Calculated properties

Lu2Si2O7 (C2/m), at 16 GPa
functional: PBEsol
static εr: 10

SrZn₂Cl₄F₂ (#12)
functional: r2SCAN
static εr: 8

AuCu₂VSe₄ (#111)
functional: PBEsol
remark: doubtful
static εr: 10

Cu₂ZnCl₄ (#111)
functional: r2SCAN
static εr: 6

21R-SiC (#160)
functional: r2SCAN
static εr: 10
measured: SiC (4H, P63mc): static permittivity 9.7 (300 K)

Rb₂AcYTe₄ (#10)
functional: PBEsol
static εr: 13

YSc₄InN₆ (#164)
functional: PBEsol
remark: doubtful
static εr: 58

Zn₂Sn₃O₈ (#12)
functional: r2SCAN+D3(BJ)
static εr: 11

Ba₂HgO₂Br₂ (#12)
functional: r2SCAN+D4
static εr: 9

CsRbBr₂F₂ (#107)
functional: r2SCAN
static εr: 9

H₄NF (#215)
functional: PBEsol
static εr: 8

Na₂HgSe₂ (#139), (001)-plane biaxial strain: -0.8%
functional: r2SCAN
static εr: 7